Computed values

vdW-DF-cx gives Mg3NSb in Pm-3m (-0.8% biaxial strain in the (001) plane) a cell volume per atom of 17 Å³ per atom.